Q: What does DFT-r2SCAN give for As diffusion along the coincidence interface of Rh(111) with Ti-terminated TiN(111) (matched at 16:13 surface cells, rotated by 13.9°, TiN strained by -0.4% and -0.4%) (remark: this method missed its lab check; an idealized interface)?
A: The migration barrier of the pair of substitutional As and a vacancy on Rh sites (along [-101]) is 1.60 eV and the migration barrier of the pair of substitutional As and a vacancy on Rh sites (along [1-21]) is 1.60 eV.